monoclinic Ni3RhGe3Sb (Pm, monoclinic) was studied in r2SCAN, where its formation energy equals -0.30 eV/atom. AcNbO4 (I41/a) was studied in PBE0, where its formation energy equals -3.29 eV/atom.